DFT results

crystal & symmetry & system & theory & remark & result \\
\hline
underdense amorphous InGaZnO$_4$ of density 4.75 g/cm³ & - & O atom (bonded to 1 In and 2 Zn; 3.37 Å from the defect) at an O vacancy (charge +2; the missing O was bonded to 1 In and 2 Zn; nearest metals In at 2.3 Å, Zn at 2.5 Å, Zn at 2.8 Å, Ga at 3.2 Å and Ga at 3.4 Å) & LAK on r2SCAN geometries & such values missed their lab check; a learned potential made the glass & quadrupole coupling C_Q of ¹⁷O 5.38 MHz \\
3C-SiC (F-43m) at a substitutional P doping level of 7.6×10²⁰/cm³ (1.56% of Si sites) & - & periodically repeated neutral dopants, lattice constants fixed at the undoped r2SCAN values, no SOC & r2SCAN & the same calculation in HSE06 missed its lab check & calculated change in the band gap (undoped host with as many electrons in jellium) -0.006 eV; optical effective mass (undoped host with as many electrons in jellium) 0.343 m_e; unscreened plasma energy (undoped host with as many electrons in jellium) 1.74 eV \\
Si monomer on bare AlN(10$\bar{1}$0) & - & - & HSE06+D3(BJ)//r2SCAN+rVV10 & not checked against measurements & adsorption energy from the free atom (negative if bound) -3.499 eV \\
bare Mo(110) surface & - & reaction Ru(EtCp)2 → Ru(EtCp)* + EtCp* (Ru(EtCp)2 = bis(ethylcyclopentadienyl)ruthenium) at a full inhibitor layer of 3-hexyne (bound by hexyne → C6H9* + ½ H2; 3.3 per nm²), less one molecule per cell,, 1.54 nm² supercell & optB88-vdW//r2SCAN+rVV10 & not checked against measurements; from a constrained structure, not a true saddle; the inhibitors move aside, over an unknown barrier & transition-state energy (relative to the separated reactants) 1.08 eV; activation barrier (from the adsorbed state) 1.96 eV; shift of the transition-state energy by the inhibitor (inhibited less uninhibited surface, each at its best site) 3.26 eV \\
amorphous In-Ga mixed oxide with a molar In-to-Ga ratio of 1:1 & - & hydroxyl's O at interstitial H (charge +1) & r2SCAN with half a core hole & such values missed their lab check; a learned potential made the glass; some sites include a lasting rearrangement of the glass & shift of the onset of the O K-edge absorption (relative to the same atom without the defect, highest of 16 sites) 2.63 eV; scatter (1σ) of the shift of the onset of the O K-edge absorption (over 16 sites) 0.43 eV; shift of the onset of the O K-edge absorption (relative to the same atom without the defect, mean over the 3 sites where it's bonded to 2 In) 2.04 eV; shift of the onset of the O K-edge absorption (relative to the same atom without the defect, mean over the 5 sites where it's bonded to 2 In and 1 Ga) 2.26 eV; shift of the onset of the O K-edge absorption (relative to the same atom without the defect, mean over the 3 sites where it's bonded to 3 In) 2.17 eV; shift of the onset of the O K-edge absorption (relative to the same atom without the defect, mean over the 4 sites where it's bonded to 1 In and 1 Ga) 1.56 eV \\
stepped silicon (001)-(2×1) surface, nonrebonded SB edge structure, all other surface sites capped by H & - & reaction BCl3(g) → BCl2* + Cl* (dissociative adsorption) at two neighbouring atoms of a step's edge (bare Si and bare Si), 4.73 nm² surface cell & HSE06-D3(BJ)//r2SCAN+rVV10 & not checked against measurements & adsorption energy before reaction (negative if bound) -0.84 eV; reaction energy (from the separated reactants to the product) -2.52 eV \\
gaseous AlBr2I & - & name: dibromoiodoaluminium & ωB97M-V//ωB97X-D3(BJ) & - & vertical ionization energy 10.09 eV; adiabatic ionization energy 9.80 eV \\
gallium(III) arsenide (GaAs) & F$\bar{4}$3m, #216 & under [100] uniaxial compressive stress & r2SCAN & - & distance between the Ga-As neighbours that the load stretches most (at 0% compressive strain) 2.455 Å; distance between the Ga-As neighbours that the load stretches most (at 0.8% compressive strain) 2.453 Å; distance between the Ga-As neighbours that the load stretches most (at 2% compressive strain) 2.449 Å; distance between the Ga-As neighbours that the load stretches most (at 4% compressive strain) 2.444 Å; distance between the Ga-As neighbours that the load stretches most (at 6% compressive strain) 2.441 Å; distance between the Ga-As neighbours that the load stretches most (at 8% compressive strain) 2.438 Å \\
an extra Ag atom in amorphous As2Se3 & - & charge +1, Fermi level at mid-gap, mean over cells' lowest sites & r2SCAN+rVV10 on r2SCAN geometries & not checked against measurements; a learned potential made the glass; the guest binds to a flaw of the glass in some cells & solution energy (against bulk Ag) 0.00 eV; solution energy (against a free Ag atom) -3.17 eV \\
gas-phase oxidative-addition intermediate (reactants Mo(CO)5 + SiH4, product MoH(SiH3)(CO)5) & - & singlet, with both the old and the new bonds & PW6B95-D3(BJ)//ωB97X-D3(BJ) & not checked against measurements & enthalpy at 298 K relative to the separated reactants -73.9 kJ/mol \\
indium(III) arsenide (InAs) & - & Ir$_{In}$ & r2SCAN+rVV10 & - & Bader charge of the Ir atom (defect charge +2) -0.20 e; Bader charge of the Ir atom (defect charge +1) -0.22 e \\
amorphous phase of In-Ga-Zn-O with 1:4:1 cation stoichiometry & - & O atom (bonded to 1 In and 2 Ga; 2.72 Å from the defect) at an O vacancy (charge 0; the missing O was bonded to 1 In and 2 Ga; nearest metals In at 1.1 Å, Ga at 1.5 Å, Ga at 3.2 Å, Ga at 3.3 Å and Ga at 3.4 Å) & r2SCAN & not checked against measurements; a learned potential made the glass; includes a lasting rearrangement of the glass; with the core hole its sign may differ & initial-state O 1s binding-energy shift (relative to its element's mean in the defect-free film) -0.15 eV; initial-state O 1s binding-energy shift (relative to the same atom without the defect) -0.39 eV \\
LiPdH & P4/mmm, #123 & crystal structure from r2SCAN & LAK + Boltzmann transport with a constant mean free path & not checked against measurements & transverse orbital magnetoresistance Δρ/ρ (averaged over three axes, with field times mean free path at 100 T nm) 0.16 %; transverse orbital magnetoresistance Δρ/ρ (averaged over three axes, with field times mean free path at 1000 T nm) 8.7 %; longitudinal orbital magnetoresistance Δρ/ρ (averaged over three axes, with field times mean free path at 100 T nm) 0.014 %; longitudinal orbital magnetoresistance Δρ/ρ (averaged over three axes, with field times mean free path at 1000 T nm) 0.76 % \\
gaseous TiCl2(NH3) & - & name: amminedichlorotitanium & ωB97M-V without VV10//ωB97X-D3(BJ) & not checked against measurements & mean static electronic polarizability 11.4 Å³ \\
Al adatom on a free-standing 1H-NbS$_2$ monolayer containing a single top-layer S vacancy & - & - & RPBE on rev-vdW-DF2 geometries & the same calculation in r2SCAN+rVV10 missed its lab check & binding energy (at its deepest site, against the free atom, positive if bound) 3.10 eV; energy relative to the free atom (at the transition state for passing through) -1.05 eV; energy relative to an adatom on the pristine sheet (at its deepest site) 0.19 eV; energy relative to an adatom on the pristine sheet (at the transition state for passing through) 2.24 eV \\
transition state 1 in the aqueous-phase Ga–As scission of the GaAs model cluster Ga(OH)$_2$(H$_2$O)-AsH$_2$ by H$_3$PO$_4$ & - & 3 further explicit waters, etchant at 1 mol/L, a path on which the metal first binds the new group; at this point: Ga-O forms & ωB97M-V/SMD//B3LYP-D4 & - & Ga-As Wiberg bond order (bond to the leaving group) 1.01; intrinsic atomic orbital charge on the central Ga 1.04 e; intrinsic atomic orbital charge on the leaving As -0.07 e; Ga-O Wiberg bond order (forming bond) 0.12 \\